We ran r²SCAN on polar orthorhombic (Pca21) HfO2 with Sb on 18.8% of the cation sites and compensating vacancies on 4.69% of the O sites (stress-free, one quasi-random Hf26Sb6O61 cell) (remark: not checked against measurements) and found that its calculated electronic band gap (counting any defect levels) is 2.89 eV.
We ran HSE06-D3(BJ)//r²SCAN+rVV10 with a ωB97M-V cluster correction on the reaction Ge2H6(g) → GeH3* + GeH3* (dissociative adsorption) at two bonded surface atoms (bare Ge and bare Ge) on otherwise H-passivated Ge(110) surface (surface supercell of 1.36 nm²) (remark: not checked against measurements; other bonds change too; the product isn't quite the equation's) and found that its reaction energy ΔE, separated reactants → product is -0.69 eV.
When wet-chemical oxidation of the Ge-H bond in Ge(GeH3)2F-H (cluster model for Ge) with aqueous PAA (peracetic acid) (3 additional explicit water molecules, 1 M etchant, stepwise oxidation) is calculated with r²SCAN-D4/SMD//B3LYP-D4 (remark: this method missed its lab check), the reactant-complex free energy at 25 °C, referenced to the free reactants is 25.1 kJ mol⁻¹, the ΔG of the adduct intermediate with respect to the separate reactants at 25 °C is 24.7 kJ mol⁻¹, the Gibbs energy of the second transition state relative to the separated reactants (Ge-O forms, H-O forms, Ge-H breaks, Ge-O breaks and O-O breaks, 25 °C) is 61.1 kJ/mol and the free energy of the product complex with respect to the isolated reactants at 25 °C is -359.1 kJ mol⁻¹.
We ran r²SCAN+rVV10 on anatase TiO2 with 1 In for Ti and 1 Sb for Ti in 8 formula units (lowest arrangement found, stress-free, space group P1) (remark: not checked against measurements) and found that its average length of the bonds to titanium is 1.948 angstrom, its min. Ti bond length is 1.868 angstrom, its effective number of neighbours coordinating titanium is 5.8, its largest Ti displacement magnitude u_max from ideal positions is 0.10 angstrom, its average length of the bonds to indium is 2.115 angstrom and its min. In bond length is 2.069 angstrom.